Simulation summary

Sn2Te2Se (space group R-3m) by LDA => shear modulus 14 GPa, Young's modulus 37 GPa
La3MgAl2 (space group P4/mmm) by r2SCAN => shear modulus 24 GPa, Young's modulus 61 GPa
Li3GaF6 (space group R3) by r2SCAN+rVV10 => shear modulus 37 GPa, Young's modulus 95 GPa
NbPtGe (space group Pnma) by PBEsol => shear modulus 62 GPa, Young's modulus 171 GPa
Na2LiRhH4 (space group I4/mmm) by r2SCAN => shear modulus 26 GPa, Young's modulus 65 GPa
Hf4BN3 (space group Pm-3m) by PBEsol => shear modulus 175 GPa, Young's modulus 427 GPa
AgVI3 (space group R-3) by r2SCAN+U+rVV10 => shear modulus 10 GPa, Young's modulus 27 GPa
AuGaO2 (space group P63/mmc) by r2SCAN => shear modulus 60 GPa, Young's modulus 162 GPa
TbPd5Ge (space group P4/mmm) by PBEsol => shear modulus 62 GPa, Young's modulus 164 GPa
lead zirconate titanate 50/50 (space group P4mm) by r2SCAN+U => shear modulus 47 GPa, Young's modulus 123 GPa [experiment: PbZr0.5Ti0.5O3 (alloy): shear modulus = 30 GPa (ceramic, sample possibly porous)]
CaZn2N2 (space group P-3m1) by r2SCAN => shear modulus 90 GPa, Young's modulus 221 GPa
TiWRe2 (space group Fm-3m) by r2SCAN => shear modulus 160 GPa, Young's modulus 408 GPa